First-principles data

## LiICl2 (P63/mmc, no. 194), at a pressure of 1 GPa
DFT (PBEsol) results
CBM effective mass: 0.48 m_0

## Sr2LaWO6 (C2/m, no. 12), +1% isotropic strain within the (001) plane
DFT (PBEsol) results
volume per atom: 14.9 Å³/atom

## Nb2MoAl (P42/mmc, no. 131)
DFT (r2SCAN) results
formation energy per atom: -0.16 eV/atom

## Ti2Mo5Co (Pmmm), +2% uniaxial strain along [100]
HSEsol results
density of states within about 0.2 eV of the Fermi energy: 0.547 states/eV per atom
spin polarization ratio near the Fermi energy: 20.15 %
maximum spin magnetic moment on a single atom: 1.802 Bohr magnetons

## Hg2SnBi5 (Cm, no. 8)
DFT (PBEsol) results
density of states within about 0.2 eV of the Fermi energy: 0.468 states/eV per atom

## ordered MoSe0.25Te1.75 (P3m1, no. 156), -3.6% isotropic strain within the (0001) plane
DFT (LDA) results
strain energy E_s: 36.80 meV atom⁻¹
average in-plane normal stress (+ tensile, − compressive): -7.334 GPa

## K2TeBrCl5 (I4mm), +1.2% uniaxial strain along [100]
DFT (LDA) results
calculated E_g: 2.14 eV

## LiCuAg3Zn4 (Imm2, no. 44), +0.5% isotropic strain within the (010) plane
r2SCAN+SOC results
calculated E_g: 0.00 eV

## CoCu2 (P-3m1, no. 164), -3% isotropic strain within the (0001) plane
PET-OMat-S (machine-learned potential) results
strain energy E_s: 24.85 meV atom⁻¹
average in-plane normal stress (+ tensile, − compressive): -12.54 GPa

## ZnGaAlSe3Te (P1)
DFT (PBEsol) results
CBM effective mass: 0.15 m_0

## Ta4SeS11 (Pm), +2% biaxial strain in the (010) plane, other dimensions held
r2SCAN+D3(BJ) results
density of states within about 0.4 eV of the Fermi energy: 0.170 states/eV per atom
strain energy E_s: 5.548 meV atom⁻¹
average in-plane normal stress (+ tensile, − compressive): 2.107 GPa

## Zr2Nb2Ge3 (C2/m), +2.25% biaxial strain in the (001) plane
DFT (r2SCAN) results
cell length a: 10.90 Å
unit-cell parameter b: 3.761 Å
cell parameter along the c axis: 7.091 Å
mass per unit volume: 7.297 g/cm³
mean nearest-neighbour distance: 2.699 Å
distance from germanium to the closest atom in its first coordination shell: 2.642 Å